When a neutral nitrogen vacancy (next to 1 In and 5 Sc) in monoclinic Sc2InN3 in No. 11 (24-atom host supercell, chemical potentials taken from the elemental phases) is calculated with SevenNet-l3i5 (machine-learned potential), the energy of formation is 3.17 eV. When a neutral Al vacancy (next to 2 Co, 4 Ir and 2 Ni) in IrCo2NiAl4 in Pmm2 (32-atom cell, from the pure elements) is calculated with MACE-MPA-0 (machine-learned potential), the energy of formation is 2.56 eV. We ran SevenNet-0 (machine-learned potential) on a neutral antimony-on-phosphorus antisite in trigonal InGaPSb in No. 156 (-2.4% biaxial strain in the (0001) plane of the ordered structure, 36-atom supercell, referenced to the pure elements) and found that its energy of formation is 0.54 eV. We ran GGA-PBEsol on a neutral oxygen vacancy (3-fold site) in alpha-LiBO2 (32-atom host supercell, chemical potentials taken from the elemental phases) and found that its energy of formation is 6.08 eV. We ran PET-MAD-S 1.6 (machine-learned potential) on a neutral fluorine interstitial in monoclinic Ga4AlPSb4 in No. 8 (30-atom host supercell, chemical potentials taken from the elemental phases) and found that its energy of formation is -3.06 eV. When a neutral germanium-on-molybdenum antisite (site 2 of 2) in monoclinic W2Mo2GeSi7 in No. 6 (24-atom host supercell, chemical potentials taken from the elemental phases) is calculated with BLYP (remark: doubtful: it includes the strain energy of another functional's geometry), the energy of formation is 6.05 eV. We ran GGA-PBEsol on a neutral indium vacancy in monoclinic In2GeSiO7 in No. 8 (33-atom host supercell, chemical potentials taken from the elemental phases) and found that its energy of formation is 9.57 eV. We ran SevenNet-0+D3(BJ) (machine-learned potential) on a neutral titanium-on-germanium antisite in rhombohedral Mg2TiGeO6 in No. 146 (40-atom host supercell, chemical potentials taken from the elemental phases) and found that its energy of formation is -4.19 eV. We ran PET-OMat-S (machine-learned potential) on a neutral tantalum vacancy in tetragonal Li2BaTa2O7 in No. 139 (24-atom host supercell, chemical potentials taken from the elemental phases) and found that its energy of formation is 17.17 eV. We ran MS2 on a neutral lithium-on-titanium antisite in triclinic Li5TiP3 in No. 2 (36-atom host supercell, chemical potentials taken from the elemental phases) (remark: doubtful: it includes the strain energy of another functional's geometry) and found that its energy of formation is 3.42 eV. We ran GGA-PBEsol on a neutral molybdenum-on-sulfur antisite in a sheet of MoS2 (36-site supercell, μ_S at the S-rich limit) (remark: doubtful: it includes the strain energy of another functional's geometry) and found that its energy of formation is 8.64 eV. When a neutral native tellurium interstitial in monoclinic SnGeTe2 in No. 6 (24-atom host supercell, chemical potentials taken from the elemental phases) is calculated with SCAN (remark: doubtful: it includes the strain energy of another functional's geometry), the energy of formation is 2.79 eV. We ran PBE+D3(BJ) on a neutral lithium-on-iodine antisite in hexagonal LiIO3 in No. 173 (30-atom host supercell, chemical potentials taken from the elemental phases) (remark: doubtful: it includes the strain energy of another functional's geometry) and found that its energy of formation is 2.89 eV. We ran r²SCAN on a neutral magnesium vacancy in trigonal MgSn2SSe2 in No. 164 (24-atom host supercell, chemical potentials taken from the elemental phases) and found that its energy of formation is 2.21 eV. When a neutral oxygen vacancy (site 1 of 2) in rhombohedral Li2TaNbO6 in No. 146 (40-atom host supercell, chemical potentials taken from the elemental phases) is calculated with MACE-MPA-0 (machine-learned potential), the energy of formation is 5.23 eV. When a neutral arsenic vacancy (site 5 of 5) in trigonal In5GaPAs5 in No. 156 (36-atom host supercell, chemical potentials taken from the elemental phases) is calculated with DFT-LDA (remark: doubtful: it includes the strain energy of another functional's geometry), the energy of formation is 2.67 eV. We ran r²SCAN on a neutral Si vacancy in CeCo2Si2 in I4/mmm (25-atom cell, from the pure elements) and found that its energy of formation is 3.54 eV. We ran GGA-PBEsol on a neutral Ge vacancy (site 7 of 7) in Ge7Si3 in R3m (30-atom cell, Si-rich) (remark: doubtful: it includes the strain energy of another functional's geometry) and found that its energy of formation is 2.71 eV. When a neutral bismuth-on-thallium antisite in rhombohedral TlBiS2 in No. 166 (28-atom host supercell, chemical potentials taken from the elemental phases) is calculated with MACE-MPA-0 (machine-learned potential), the energy of formation is 1.01 eV. When a neutral native oxygen interstitial in rhombohedral Al2O3 in No. 148 (40-site supercell, μ_O at the O-rich limit) is calculated with GGA-PBE (remark: doubtful: it includes the strain energy of another functional's geometry), the energy of formation is 3.47 eV. We ran PBE+D3 on a neutral tellurium vacancy in trigonal Ga4TeSe3 in No. 156 (32-atom host supercell, chemical potentials taken from the elemental phases) (remark: doubtful: it includes the strain energy of another functional's geometry) and found that its energy of formation is 1.80 eV. We ran PET-MAD-S 1.6 (machine-learned potential) on a neutral Si-on-C antisite in Si2CGe in P3m1 (under +2% of biaxial strain in the (0001) plane (on the ordered crystal's own axes), 36-atom cell, from the pure elements) and found that its energy of formation is -1.21 eV. We ran MACE-MPA-0 (machine-learned potential) on a neutral titanium vacancy (next to 3 C and 3 N) in rhombohedral Ti4C3N in No. 166 (32-atom host supercell, chemical potentials taken from the elemental phases) and found that its energy of formation is 6.44 eV. We ran GGA-PBEsol on a neutral yttrium-on-gallium antisite in hexagonal YGa3 in No. 194 (24-site supercell, μ_Ga at the Ga-rich limit) and found that its energy of formation is 3.56 eV.